{"compound": "cubic BiPbLi2", "space_group": "Fm-3m", "method": "r²SCAN", "density ρ [g/cm³]": 7.76, "energy relative to the most stable decomposition products [meV per atom]": 56, "cohesive energy per atom [eV per atom]": 2.43, "electronic density of states at the Fermi level N(EF) [per eV per atom]": 0.37}
{"compound": "Ti2W5Tc", "space_group": "P4/mmm", "method": "r²SCAN", "density ρ [g/cm³]": 14.80, "energy relative to the most stable decomposition products [meV per atom]": 39, "cohesive energy per atom [eV per atom]": 7.10, "electronic density of states at the Fermi level N(EF) [per eV per atom]": 0.52}
{"compound": "cuprite-type Ag2O", "method": "r²SCAN", "density ρ [g/cm³]": 7.15, "energy relative to the most stable decomposition products [meV per atom]": -10, "cohesive energy per atom [eV per atom]": 3.01, "experiment": "density 7.22 g/cm³ (cubic, 298 K), cohesive energy 849.32 kJ/mol (enthalpy of atomisation at 298 K)"}
{"compound": "Cr2S3", "space_group": "R-3c", "method": "r²SCAN", "density ρ [g/cm³]": 3.89, "cohesive energy per atom [eV per atom]": 4.20, "experiment": "Cr2S3 (phase not stated): cohesive energy 4.05 eV per atom (heats of formation); Cr2S3 (rhombohedral, R-3): density 3.77 g/cm³"}